Computed values

Q: What does r2SCANh give for Ge2TeSe in R3m?
A: The calculated band gap is 0.84 eV.

Task: estimate the DD-RSH-CAM with spin-orbit coupling result for Sn2ZrO6 in Pmn21.
Answer: calculated band gap 4.14 eV